Computed values

When silicon substituting for cobalt at the coincidence interface of B20-structure CoSi(001) with ruthenium (0001) (substituting on the most open Co site, one antisite atom per 0.96 nm², matched at 5:15 surface cells, rotated by 11.6°, Ru strained by 2.5% and -1.4%) is calculated with r2SCAN (remark: not checked against measurements; an idealized interface, with no sites tried inside the Ru; r2SCAN probably overstates its magnetism; the host has moments that may be an artifact; the interface was relaxed in a higher electronic state; the antisite atom relaxes over 1 Å off that site), the segregation energy from a substitutional site in bulk CoSi (negative if bound) is -1.79 eV.